compound, space group, theory, harmonic average of the effective mass of holes over crystal directions [m0], Voigt–Reuss–Hill shear modulus [GPa], isotropic Young's modulus in the Voigt–Reuss–Hill (VRH) scheme [GPa], elastic constant C11 [GPa], elastic constant C12 [GPa]
LiNbTe2, P63/mmc, DFT-r2SCAN, 0.785, 35.49, 87.29, 113.0, 30.84